oxidative addition W(CO)5(g) + SiH4(g) → WH(SiH3)(CO)5(g) | ωB97X-D3(BJ) (remark: the bond is only partly broken in the product) | Hirshfeld atomic charge q(W) in the product: -0.01 e
free-standing (101) slab of nonpolar orthorhombic (Pbcn) HfO2 with 7 cation layers, indices based on a 4.9 × 5.7 × 5.2 Å unit cell, bare surfaces | r2SCAN+rVV10 (remark: not checked against measurements) | average bond length of 2-fold coordinated O at the surface with the higher vacuum level: 2.01 Å | mean QTAIM charge of O coordinated by 2 cations at the surface with the higher vacuum level: -1.26 e | average bond length of 3-fold coordinated O at the surface with the higher vacuum level: 2.12 Å | mean QTAIM charge of O coordinated by 3 cations at the surface with the higher vacuum level: -1.32 e
Ca5Pt2 [C2/c], crystal structure from r²SCAN, cell edges b, c, a in order of increasing length | PBEsol + Boltzmann transport with a constant relaxation time (remark: the same calculation in r2SCAN missed its lab check on Hall coefficients for a constant mean free path) | orientation-averaged normal Hall coefficient at 295 K (low field, negative for n-type conduction): -3.10 ×10⁻¹⁰ m³/C
C15 YRh2 | r2SCAN | lattice parameter a: 7.499 Å; vs experiment: a = 7.459 Å (C15 Cu2Mg type)
splitting of Ge(SiH3)(OH)2-SiH3 (model cluster for SiGe) at its Ge–Si bond by the HF2⁻ anion together with the NH4⁺ cation in aqueous medium, 3 additional explicit water molecules, 1 M preassociated etchant, associative pathway | ωB97M-V/SMD//B3LYP-D4 (remark: this method missed its lab check; the change with temperature is unreliable; ωB97M-V's barriers for Ge and SiGe are far above those from measured etch rates) | Gibbs free energy barrier at 80 °C (largest rise from the reactants or any preceding minimum): 145.6 kJ/mol | log10 of the pseudo-first-order Eyring rate constant per bond in s⁻¹ at 80 °C and 1 mol/L preassociated etchant: -8.7
SiMe3(NMe2) adsorbed on hydroxylated bixbyite Y2O3(111), with 3.1 bridging OH per nm², molecular adsorbate, areal density 0.52 nm⁻² | r2SCAN+rVV10 | shortest N-Y bond length between adsorbate and surface: 2.80 Å | maximum adsorption-induced Si–N bond length change: 0.045 Å | maximum adsorption-induced C–N bond length change: 0.021 Å
lone Ca atom on a substrate-free pristine 1T-SnS2 single layer | r2SCAN+rVV10 (remark: not checked against measurements) | energy barrier for passing through the monolayer from its lowest-energy site: 3.14 eV
zincblende AlAs [F-43m], H_As, neutral charge state, relaxed off-site H, interstitial-vacancy-like configuration | PBEsol | H–Al distance for the 2 nearest Al atoms among the neighbors of H and of its initial site: 1.84 Å | spring constant for stretching between hydrogen and each of the 2 closest aluminum atoms adjacent to it or to its initial position: 1.6 eV/Å² | d(H–Al) for the 3rd–4th closest Al atoms among the neighbours of H and of its original site: 3.19 Å | stretching constant k(H–Al) for the 3rd–4th nearest Al among atoms neighboring H or its starting site: 0.1 eV/Å² | H–As distance for the 4 nearest As atoms among the neighbors of H and of its initial site: 3.25 Å | spring constant for stretching between hydrogen and each of the 4 closest arsenic atoms adjacent to it or to its initial position: 0.7 eV/Å²
orthorhombic Hf0.5Zr0.5O2(100) on amorphous SiO2, O atom (bonded to 1 Si at 1.61 Å and 1 Zr at 2.06 Å with an angle of 122°; 2.5 Å from the defect's centre; 0.5 Å into the amorphous SiO2 from the interface) at an O vacancy (charge -2; 1.8 Å into the orthorhombic Hf0.5Zr0.5O2 from the interface) in a stack | PBEsol ΔSCF on HSE06 geometries (remark: atoms' shifts narrowly missed their lab check; one small model of the interface; the alloy is an ordered stand-in) | O 1s binding energy shift with respect to the same atom without the defect: -0.40 eV | O 1s core-level shift in the initial-state approximation, with respect to the same atom in the absence of the defect: -0.23 eV | contribution of final-state screening to the oxygen 1s XPS shift compared with the same atom without the defect: -0.17 eV
the aqueous cleavage of the Si-O bond of SiH3-OH by F⁻, 3 further explicit waters, etchant at 1 mol/L, associative path | PBE0-D3(BJ)/SMD//B3LYP-D4 (remark: this method missed its lab check; the change with temperature is unreliable; rough, as its top isn't a saddle) | log10 of the per-bond transition state theory rate in s⁻¹ at 80 °C in 1 M etchant: -0.3
an O vacancy with added NH near the interface of amorphous SiO2 on amorphous InGaZnO4, 0.8 Å into the amorphous InGaZnO4 from interface 1 | HSE06 (remark: one site in one model; shallow levels aren't counted; includes a wider rearrangement of the stack) | most stable defect charge state with the Fermi energy at the amorphous InGaZnO4 valence-band edge: 2 e | q(E_F = E_CBM), a-InGaZnO4: 0.00 e
one Zn atom on free-standing monolayer 1H-WS2 with a vacancy of one W and all its six S neighbours, where it lands | r2SCAN+rVV10 (remark: this method missed its lab check) | distance from the sheet's mid-plane: 0.00 Å
Si3N4, recoiling N atom, β-Si3N4 structure, off the threefold axes, bonded to 3 Si, 182-atom cell at 0 K, kicked along [0.21 -0.78 0.57 1], 27° from pointing at a bonded neighbour, on a line that passes 0.8 Å from the Si atom 1.5 Å ahead, one trajectory after a recoil of 24.8 eV | r2SCAN molecular dynamics | time at which the potential energy reaches its maximum: 53.6 fs | displacement of the primary knock-on atom from its lattice site at maximum potential energy: 2.37 Å | N–N distance of closest approach in the simulation cell: 1.34 Å | N–Si distance of closest approach in the simulation cell: 1.21 Å | Si–Si distance of closest approach in the simulation cell: 2.42 Å
amorphous In-Ga-Zn-O (In:Ga:Zn = 2:1:3), O atom (bonded to 2 In and 2 Zn; 3.10 Å from the defect) at interstitial H (charge -1; as H on metal; nearest metals In at 1.7 Å, Ga at 2.6 Å, Zn at 2.7 Å, Ga at 2.8 Å and Zn at 3.1 Å) | LAK on r2SCAN geometries (remark: such values missed their lab check; a learned potential made the glass; usually not the lowest form at this charge; includes a lasting rearrangement of the glass) | ¹⁷O NMR quadrupolar coupling parameter C_Q: 2.26 MHz
conversion of adsorbed Ti(NH2)I4 to adsorbed Ti(HI)(NH)I3 on the N/Ti-terminated TiN(100) surface | optB88-vdW//rev-vdW-DF2 (remark: the same calculation in rev-vdW-DF2 missed its lab check; further bonds break past the saddle) | activation barrier relative to the adsorbed reactant: 1.22 eV
a Si dangling bond (backed by three Si) near the interface of SiO2 on Si0.75Ge0.25(001) strained to Si, 0.8 Å into the Si0.75Ge0.25 from interface 2, total charge 0, reaction: Si• + H2 → Si-H + H | RPBE + transition-state theory with a kT/h prefactor (remark: one path at one site in one model; the released atom ends up bonded, not free; an end point may not be fully relaxed; the path dips below its end; the same calculation in HSE06 missed its lab check) | base-10 logarithm of the reverse rate constant (s⁻¹) including zero-point energy at 125 °C: 3.6 | base-10 logarithm of the reverse rate constant (s⁻¹) including zero-point energy at 400 °C: 7.6
clean RuAl(110) slab, O atom (bonded to C; one of 3 alike) of intact adsorbed Mo(CO)6, areal coverage of 1.00 per square nanometer | r2SCAN+rVV10 (remark: at best metastable, as a reacted form is lower) | O-C bond distance: 1.14 Å | height above the topmost non-hydrogen atom of the adsorbate-free surface: 4.6 Å
Σ9 (110) twist grain boundary in fcc Cu | r2SCAN | distance from the center of the largest interstitial hole to the nearest nucleus: 1.94 Å
pristine ruthenium (0001) substrate, F atom (bonded to Ta, and to Ru of the surface; one of 3 alike) of intact adsorbed TaF5, areal coverage of 0.99 per square nanometer | PBEsol ΔSCF on r2SCAN+rVV10 geometries (remark: its lab check passed, but had no case like this) | binding energy of the F 1s photoemission line (zero at the Fermi level, calibrated using one measured line): 684.45 eV
orthorhombic antipolar Hf0.5Zr0.5O2 (space group No. 61, Pbca) containing germanium on 6.25% of its cation sites, lattice-matched to the polar phase's (111) plane under +2% biaxial strain, own minimum-energy orientation, cation disorder from a single Hf15Zr15Ge2O64 SQS | HSE06 on r2SCAN+rVV10 geometries (remark: not checked against measurements) | calculated energy band gap (counting any defect levels): 5.00 eV
the aqueous cleavage of the Si-Cl bond of SiCl2(OH)-Cl by OH⁻, 3 further explicit waters, etchant at 1 mol/L, associative path | ωB97M-V/C-PCM//B3LYP-D4 (remark: this method missed its lab check; the change with temperature is unreliable) | log10 of the per-bond transition state theory rate in s⁻¹ at 80 °C in 1 M etchant: 4.2
loss of a C atom from CHCHC* to the Pt(111) surface, leaving C2H2* + C* | r2SCAN+rVV10//rev-vdW-DF2 (remark: the same calculation in rev-vdW-DF2 missed its lab check) | activation barrier relative to the adsorbed reactant: 1.37 eV
amorphous Al2O3 film surface with an areal OH density of 7.2/nm², reaction [C6H5N]H* + MoO2Cl2 → [C6H5N]MoO2Cl* + HCl at a full inhibitor layer of aniline (bound by aniline + OH* → C6H6N* + H2O; 4.5 per nm²), less one molecule per cell,, 1.11 nm² slab cell, gas phase at 10 Pa | transition-state theory on rev-vdW-DF2//r2SCAN+rVV10 (remark: not checked against measurements; one patch of a glass that a learned potential made; the slab has a lower form; with estimated vibrations) | base-10 logarithm of the unimolecular rate constant from the adsorbed state in s⁻¹ at 400 °C: 8.1
CaHgPb [P63/mmc], crystal structure from r2SCAN | LAK | G/A (ballistic) across (0001): 0.249 ×10¹⁵ S/m² | G/A (ballistic) across (10-10): 0.336 ×10¹⁵ S/m² | G/A (ballistic) across (11-20): 0.343 ×10¹⁵ S/m² | G/A (ballistic) across (10-11): 0.353 ×10¹⁵ S/m²
amorphous InGaZnO4 with 6.9 OH per nm², HfCl4 adsorbed on a full inhibitor layer of butanethiol (bound by BuSH + OH* → C4H9S* + H2O; 5.2 per nm²), 1.16 nm² cell, gas at 10 Pa | transition-state theory on HSE06-D3(BJ)//r2SCAN+rVV10 (remark: not checked against measurements; one patch of a glass that a learned potential made; the slab has a lower form; with estimated vibrations) | log₁₀ of the equilibrium fractional surface coverage of the undissociated molecule at 250 °C, reactions excluded: -9.3
HfAs2 [Pnma], r2SCAN structure, axes b < a < c | r2SCAN + Boltzmann transport with a constant mean free path (remark: not checked against measurements) | transverse Lorentz-force magnetoresistance Δρ/ρ (mean over three axes, B × MFP = 100 T nm): 3.6 % | transverse Lorentz-force magnetoresistance Δρ/ρ (mean over three axes, B × MFP = 1000 T nm): 100 % | three-axis-averaged longitudinal orbital magnetoresistance at Bλ = 100 T·nm: 1.4 % | three-axis-averaged longitudinal orbital magnetoresistance at Bλ = 1000 T·nm: 18 %
rutile TiO2 with 1 Ti replaced by Al and 1 interstitial hydrogen in a supercell of 8 formula units, coherent epitaxial (101) film on SnO2, most stable of the arrangements tested, P1 structure, in the ideal rutile frame | PBEsol (remark: not checked against measurements; for one orientation of the dopants) | lattice parameter a: 4.845 Å | unit-cell dimension b: 4.706 Å | c-axis lattice constant: 2.907 Å | V/Z: 33.07 Å3 | maximum lattice angle deviation from 90°: 3.5 deg
gaseous SbFBr, name: bromofluoroantimony | ωB97M-V without VV10//ωB97X-D3(BJ) (remark: not checked against measurements) | average static electronic dipole polarizability: 9.32 Å3
low quartz (SiO2), Pt_i, total magnetic moment 0 μB for q = 0 and 1 μB for q = -1 | HISS (remark: one charge is never the lowest (negative U); such values missed their lab check) | ΔE_rel at q = 0, initial geometry q = -1: 2.13 eV
antipolar Pbca phase of Hf0.5Zr0.5O2 with Pb substituted on 9.38% of the cation sites and 4.69% of the O sites vacant for charge compensation, relaxed lattice parameters and positions (zero stress), one Zr15Hf14Pb3O61 SQS, no configurational averaging | r2SCAN+rVV10 (remark: not checked against measurements) | min(a_pc, b_pc, c_pc): 4.995 Å | middle pseudocubic lattice parameter: 5.137 Å | longest cell edge in the pseudocubic setting: 5.282 Å
polar orthorhombic (Pca21) ZrO2 with Ce on 6.25% of the cation sites, lattice-matched to the polar phase's (001) plane under +1% biaxial strain, own minimum-energy orientation, cation disorder from a single Zr30Ce2O64 SQS | HSE06 on r2SCAN+rVV10 geometries (remark: not checked against measurements) | energy relative to the polar o-phase (Pca2_1) film: -5.1 meV per formula unit
amorphous In-Ga-Zn-O (In:Ga:Zn = 1:4:1), H atom (neighbours Ga at 1.70 Å (which has 4 O), Zn at 1.81 Å (3 O); nearest O at 2.53 and 2.58 Å) at an O vacancy holding one H (charge 0; as H on metal; the missing O was bonded to 2 Ga and 1 Zn; nearest metals Ga at 1.8 Å, Ga at 2.0 Å, Zn at 2.1 Å, Ga at 2.9 Å and Ga at 3.6 Å) | LAK on r2SCAN geometries (remark: a learned potential made the glass; it may ionize in a larger cell; this form is never the stable one in HSE06) | s-orbital spin population in the atom's PAW sphere: 0.028 electrons